Al<sub>2</sub>WSiON<sub>4</sub> [P3m1] by r2SCAN meta-GGA → bulk modulus 120 GPa
Cs<sub>4</sub>Cu<sub>2</sub>Cd<sub>5</sub>S<sub>8</sub> [C2] by r2SCAN meta-GGA → bulk modulus 26 GPa